Simulation summary

- NaH2F3 (Cmcm): GGA-PBE formation energy -2.02 eV/atom; vs experiment: NaH2F3 (phase not stated): formation enthalpy = -295.2 kcal/mol (single crystal, 298 K)
- Bi2CsF7 (Fm-3m): r²SCAN volume 18.8 Å³/atom
- Ca3Br2F4 (I4/mmm): HSE06 volume 19.3 Å³/atom
- FeMn4H (I4/mmm): r²SCAN density 6.60 g/cm³, energy above competing phases 60 meV/atom, cohesive energy 3.29 eV/atom, states at Fermi level 0.27 per eV per atom